Relaxed structures from a DFT study of SiICH3 adsorbed on Sc/Si-terminated ScSi(010) (axes c < a < b)

They can include metastable forms and reference structures, such as a clean host or a free molecule. Learned potentials proposed many of the starting structures, and made any amorphous part.

A slab (CH3ISc32Si33), relaxed in rev-vdW-DF2 with the first 32 atoms held:
70
Lattice="10.8048 0 0 -0.896 10.7675 0 0 0 25" pbc="T T F"
Sc 0.619 0.673 6
Sc 6.022 0.673 6
Sc 3.096 3.365 6
Sc 8.499 3.365 6
Sc 0.171 6.057 6
Sc 5.574 6.057 6
Sc 2.648 8.749 6
Sc 8.051 8.749 6
Si 3.321 0.673 6.562
Si 8.723 0.673 6.562
Si 0.395 3.365 6.562
Si 5.798 3.365 6.562
Si 2.873 6.057 6.562
Si 8.275 6.057 6.562
Si -0.053 8.749 6.562
Si 5.35 8.749 6.562
Si 4.559 2.019 8.182
Si 9.961 2.019 8.182
Si 1.634 4.711 8.182
Si 7.036 4.711 8.182
Si 4.111 7.403 8.182
Si 9.514 7.403 8.182
Si 1.186 10.095 8.182
Si 6.588 10.095 8.182
Sc 1.858 2.019 8.744
Sc 7.26 2.019 8.744
Sc 4.335 4.711 8.744
Sc 9.738 4.711 8.744
Sc 1.41 7.403 8.744
Sc 6.812 7.403 8.744
Sc 3.887 10.095 8.744
Sc 9.289 10.095 8.744
Sc 9.978 2.047 10.922
Sc 1.631 4.724 10.945
Sc 7.043 4.678 10.948
Sc 4.069 7.407 10.932
Sc 9.512 7.388 10.937
Sc 1.202 10.092 10.948
Sc 6.568 10.103 10.912
Sc 4.585 2.019 10.959
Si 6.766 7.354 11.424
Si 1.879 2.024 11.496
Si 7.282 2.008 11.523
Si 4.335 4.709 11.494
Si 9.739 4.717 11.514
Si 1.388 7.416 11.541
Si 3.891 10.092 11.545
Si 9.307 10.134 11.468
Si 7.999 8.725 12.861
Si 0.649 0.679 13.138
Si 8.543 3.337 13.111
Si 5.543 6.085 13.074
Si 6.049 0.689 13.181
Si 3.124 3.372 13.169
Si 0.148 6.059 13.181
Si 2.626 8.755 13.212
Sc 8.778 0.591 13.649
Sc 3.332 0.685 13.606
Sc 0.411 3.36 13.588
Sc 2.871 6.06 13.596
Sc 5.866 3.437 13.733
Sc -0.192 8.746 13.715
Sc 5.423 8.745 13.681
Sc 8.23 6.086 13.756
Si 8.17 8.816 15.175
H 5.805 7.698 15.742
H 5.696 9.524 15.927
C 6.358 8.632 16.001
I 6.956 4.649 16.188
H 6.551 8.522 17.077

A slab (CH3ISc32Si33), relaxed in rev-vdW-DF2 with the first 32 atoms held:
70
Lattice="10.8048 0 0 -0.896 10.7675 0 0 0 25" pbc="T T F"
Sc 0.619 0.673 6
Sc 6.022 0.673 6
Sc 3.096 3.365 6
Sc 8.499 3.365 6
Sc 0.171 6.057 6
Sc 5.574 6.057 6
Sc 2.648 8.749 6
Sc 8.051 8.749 6
Si 3.321 0.673 6.562
Si 8.723 0.673 6.562
Si 0.395 3.365 6.562
Si 5.798 3.365 6.562
Si 2.873 6.057 6.562
Si 8.275 6.057 6.562
Si -0.053 8.749 6.562
Si 5.35 8.749 6.562
Si 4.559 2.019 8.182
Si 9.961 2.019 8.182
Si 1.634 4.711 8.182
Si 7.036 4.711 8.182
Si 4.111 7.403 8.182
Si 9.514 7.403 8.182
Si 1.186 10.095 8.182
Si 6.588 10.095 8.182
Sc 1.858 2.019 8.744
Sc 7.26 2.019 8.744
Sc 4.335 4.711 8.744
Sc 9.738 4.711 8.744
Sc 1.41 7.403 8.744
Sc 6.812 7.403 8.744
Sc 3.887 10.095 8.744
Sc 9.289 10.095 8.744
Sc 4.559 2.02 10.936
Sc 9.961 2.018 10.943
Sc 1.638 4.716 10.941
Sc 7.038 4.709 10.937
Sc 4.112 7.404 10.939
Sc 9.514 7.402 10.937
Sc 1.184 10.096 10.936
Sc 6.586 10.092 10.94
Si 1.855 2.02 11.503
Si 7.263 2.016 11.502
Si 4.337 4.709 11.495
Si 9.739 4.707 11.504
Si 1.408 7.404 11.496
Si 6.815 7.403 11.493
Si 3.887 10.098 11.493
Si 9.287 10.096 11.502
Si 0.623 0.668 13.135
Si 6.018 0.673 13.144
Si 8.492 3.365 13.137
Si 8.05 8.743 13.142
Si 3.102 3.366 13.156
Si 0.172 6.063 13.156
Si 5.575 6.059 13.155
Si 2.65 8.751 13.156
Sc 3.323 0.672 13.574
Sc 0.4 3.368 13.64
Sc 5.8 3.368 13.582
Sc 2.876 6.06 13.574
Sc 8.272 6.057 13.576
Sc -0.052 8.751 13.583
Sc 5.353 8.753 13.585
Sc 8.721 0.667 13.669
H 10.024 3.518 15.552
H 0.609 2.293 15.65
C 0.067 3.122 16.171
H 0.766 3.942 16.411
I 8.677 0.501 16.599
Si 10.102 2.433 17.808

A slab (CH3ISc32Si33), relaxed in rev-vdW-DF2 with the first 32 atoms held:
70
Lattice="10.8048 0 0 -0.896 10.7675 0 0 0 25" pbc="T T F"
Sc 0.619 0.673 6
Sc 6.022 0.673 6
Sc 3.096 3.365 6
Sc 8.499 3.365 6
Sc 0.171 6.057 6
Sc 5.574 6.057 6
Sc 2.648 8.749 6
Sc 8.051 8.749 6
Si 3.321 0.673 6.562
Si 8.723 0.673 6.562
Si 0.395 3.365 6.562
Si 5.798 3.365 6.562
Si 2.873 6.057 6.562
Si 8.275 6.057 6.562
Si -0.053 8.749 6.562
Si 5.35 8.749 6.562
Si 4.559 2.019 8.182
Si 9.961 2.019 8.182
Si 1.634 4.711 8.182
Si 7.036 4.711 8.182
Si 4.111 7.403 8.182
Si 9.514 7.403 8.182
Si 1.186 10.095 8.182
Si 6.588 10.095 8.182
Sc 1.858 2.019 8.744
Sc 7.26 2.019 8.744
Sc 4.335 4.711 8.744
Sc 9.738 4.711 8.744
Sc 1.41 7.403 8.744
Sc 6.812 7.403 8.744
Sc 3.887 10.095 8.744
Sc 9.289 10.095 8.744
Sc 4.56 2.001 10.924
Sc 9.916 2.023 10.932
Sc 1.633 4.707 10.935
Sc 7.072 4.719 10.937
Sc 4.119 7.432 10.924
Sc 1.178 10.057 10.942
Sc 6.572 10.11 10.947
Sc 9.531 7.399 10.957
Si 1.809 1.968 11.444
Si 4.374 4.748 11.448
Si 7.231 2.035 11.543
Si 9.752 4.707 11.54
Si 1.423 7.386 11.528
Si 6.826 7.413 11.495
Si 3.873 10.105 11.517
Si 9.277 10.092 11.488
Si 3.115 3.319 12.858
Si 0.565 0.689 13.078
Si 5.598 6.066 13.142
Si 2.68 8.723 13.111
Si 5.976 0.676 13.192
Si 8.483 3.375 13.204
Si 0.188 6.063 13.186
Si 8.067 8.758 13.167
Sc 8.702 0.677 13.597
Sc 8.284 6.07 13.603
Sc 5.355 8.747 13.588
Sc 0.475 3.348 13.68
Sc 5.686 3.387 13.669
Sc 2.914 5.981 13.661
Sc -0.001 8.808 13.725
Sc 3.211 0.677 13.768
Si 2.933 3.601 15.138
H 5.441 2.864 15.886
H 4.316 1.5 16.051
C 4.364 2.605 16.064
I 1.079 10.006 16.192
H 4.221 2.888 17.12

A slab (CH3ISc32Si33, net moment 0.8 μB), relaxed in rev-vdW-DF2 with the first 32 atoms held:
70
Lattice="10.8048 0 0 -0.896 10.7675 0 0 0 25" pbc="T T F"
Sc 0.619 0.673 6
Sc 6.022 0.673 6
Sc 3.096 3.365 6
Sc 8.499 3.365 6
Sc 0.171 6.057 6
Sc 5.574 6.057 6
Sc 2.648 8.749 6
Sc 8.051 8.749 6
Si 3.321 0.673 6.562
Si 8.723 0.673 6.562
Si 0.395 3.365 6.562
Si 5.798 3.365 6.562
Si 2.873 6.057 6.562
Si 8.275 6.057 6.562
Si -0.053 8.749 6.562
Si 5.35 8.749 6.562
Si 4.559 2.019 8.182
Si 9.961 2.019 8.182
Si 1.634 4.711 8.182
Si 7.036 4.711 8.182
Si 4.111 7.403 8.182
Si 9.514 7.403 8.182
Si 1.186 10.095 8.182
Si 6.588 10.095 8.182
Sc 1.858 2.019 8.744
Sc 7.26 2.019 8.744
Sc 4.335 4.711 8.744
Sc 9.738 4.711 8.744
Sc 1.41 7.403 8.744
Sc 6.812 7.403 8.744
Sc 3.887 10.095 8.744
Sc 9.289 10.095 8.744
Sc 4.559 2.021 10.936
Sc 9.961 2.019 10.943
Sc 1.637 4.715 10.941
Sc 7.037 4.709 10.936
Sc 4.112 7.404 10.939
Sc 9.514 7.403 10.936
Sc 1.183 10.096 10.936
Sc 6.585 10.092 10.94
Si 1.854 2.021 11.504
Si 7.263 2.016 11.502
Si 4.336 4.71 11.496
Si 9.739 4.708 11.504
Si 1.408 7.404 11.496
Si 6.815 7.404 11.493
Si 3.887 10.098 11.493
Si 9.286 10.098 11.503
Si 0.622 0.669 13.134
Si 6.016 0.673 13.141
Si 8.492 3.367 13.134
Si 8.05 8.744 13.14
Si 3.101 3.366 13.155
Si 0.171 6.062 13.154
Si 5.574 6.059 13.156
Si 2.65 8.751 13.156
Sc 3.322 0.671 13.575
Sc 5.799 3.367 13.583
Sc 2.875 6.061 13.576
Sc 8.272 6.059 13.575
Sc -0.052 8.751 13.583
Sc 5.354 8.754 13.588
Sc 8.719 0.669 13.679
Sc 0.397 3.368 13.655
H 0.625 2.264 15.627
H 10.054 3.511 15.601
C 0.113 3.093 16.174
H 0.835 3.895 16.407
I 8.618 0.541 16.593
Si 10.213 2.359 17.838
